crystal & space group & method & result \\
\hline
Cm(OH)$_{2}$Br & P2$_{1}$/m & r2SCAN meta-GGA & electron mass (at 5° from a) 41 m_e \\
Fe(SO$_{4}$)$_{2}$ & P1 & r2SCAN+U & bulk over shear modulus 1.48; longitudinal sound speed 4.63 km/s; transverse sound speed 2.76 km/s; mean sound speed 3.06 km/s; Debye temperature 384 K; minimum lattice thermal conductivity 1.0 W/(m K) \\